Simulation summary

Within LAK on r²SCAN geometries, an O atom (bonded to 2 In and 1 Ga; 2.79 Å from the defect) at an O vacancy (charge 0; the missing O was bonded to 3 In and 1 Ga; nearest metals In at 2.0 Å, Ga at 2.0 Å, In at 2.2 Å, In at 2.5 Å and Zn at 3.5 Å) in amorphous InGaZnO4 of low density (4.75 g/cm³) (remark: such values missed their lab check; a learned potential made the glass; the sign means little, as η is near 1) is found to have a nuclear quadrupole coupling constant C_Q of ¹⁷O of 3.20 MHz.
The oxygen vacancy neighboring the hydrogen interstitial (V_O–H_i) in monoclinic Ga2O3 (O site with Ga coordination number 3 and average bond distance 1.91 Å, supercell moment 1 μB for charge +2, 0 μB for charge +1, metastable atomic arrangement for charge +1) was studied in hybrid DFT (HSE06) (remark: one charge is never the lowest (negative U); the pair isn't bound at some charges; such energies were too low in their lab check), where its vertical photoluminescence energy for electron capture at charge +2 equals 0.80 eV and its vertical optical ionization energy, electron to the conduction band, initial charge state +1 equals 3.34 eV.